InTaSe₂ (indium tantalum selenide) (P-6m2), (0001) face / RPBE (remark: relaxed again to a volume 9% larger than its try's) / adsorption energy of OH by RPBE 0.34 eV
Sr2Pd3Sb2As (Immm), (001) surface / RPBE / adsorption energy of OH by RPBE -1.16 eV
intermetallic Sr₃IrZn₃ (20-1) (C2/m) / RPBE / adsorption energy of OH by RPBE -1.71 eV / adsorption energy of Cl by RPBE -2.67 eV / adsorption energy of Cl less that of OH by RPBE -0.968 eV
Cu₂ZrTe₃ (copper zirconium telluride) (C2/m), (20-1) face, slab: large / RPBE / adsorption energy of OH by RPBE -0.34 eV